When neutral Pd on the Pt site (Pd$_{\mathrm{Pt}}$) (site 4 of 4) in tetragonal Pt$_{9}$Pd$_{2}$Sb (P4/mmm) (24-atom supercell, elemental reference states) is calculated with BEEF-vdW (remark: doubtful: it includes the strain energy of another functional's geometry), the E$_{f}$ is -0.23 eV.
When a slab model of the (110) surface of Sr$_{4}$Mg$_{3}$Zn$_{2}$ (~8 Å thick, indexed on the ordered crystal's axes, outermost Zn replaced by Ga) is calculated with DFT-r2SCAN, the N(E) within ~0.2 eV of E$_{F}$ is 0.997 states/eV per atom.
When the (001) surface plane of orthorhombic Au$_{8}$CuIn$_{2}$ (Immm) (slab thickness = 11.8 Å) is calculated with DFT-PBEsol, the workfunction is 4.68 eV.
When rhombohedral Co$_{2}$ZnSn$_{4}$ (R$\bar{3}$m) is calculated with DFT-r2SCAN, the lattice constant a is 4.215 angstrom and the c is 26.00 angstrom.
We ran DFT-HSE06 on the (0001) surface plane of rhombohedral Au$_{3}$In$_{3}$Sb (R$\bar{3}$) (slab thickness = 11.2 Å) (remark: doubtful) and found that its N(E) within ~0.2 eV of E$_{F}$ is 0.329 states/eV per atom.
We ran mBEEF on the neutral Si vacancy (V$_{\mathrm{Si}}$) (site 4 of 7) in orthorhombic Sn$_{5}$Si$_{7}$ (Pmm2) (24-atom supercell) and found that its total spin magnetic moment of the cell is 0.077 μ_B and its maximum atom-resolved spin moment is 0.015 μ_B.
When the (010) surface of Li3Tl2Br5 (C2/m) (4.2 Å film) is calculated with r2SCAN+SOC (remark: doubtful: it includes the strain energy of another functional's geometry), the E$_{surf}$ is 0.17 J/m2.
We ran PET-MAD-S 1.6 (machine-learned potential) on a neutral La vacancy in La3Pd2Ag (R-3c) (24-atom cell, from the pure elements) and found that its E$_{f}$ is 2.49 eV.
When monoclinic Cd$_{5}$STe$_{3}$Se (Cm) is calculated with DFT-PBEsol, the formation energy from the elements is -0.33 eV atom⁻¹.
When tetragonal Y$_{2}$IrAuC (P4/mmm) is calculated with DFT-r2SCAN, the formation energy from the elements is -0.84 eV atom⁻¹.
We ran DFT (LDA) on the (100) surface plane of tetragonal Y$_{2}$ScGe$_{2}$ (P4/mbm) (slab thickness = 14.5 Å) and found that its N(E) within ~0.2 eV of E$_{F}$ is 0.868 states/eV per atom.
When tetragonal FeCoPd$_{2}$P$_{2}$ (P$\bar{4}$m2) is calculated with DFT-PBEsol, the C$_{33}$ is 401.2 GPa, the C$_{44}$ is 45.94 GPa, the ν$_{VRH}$ is 0.350, the isotropic aggregate V$_{P}$ is 5.900 km s⁻¹, the v$_{t}$ (polycrystal) is 2.833 km s⁻¹ and the θ$_{D}$^el is 411.4 K.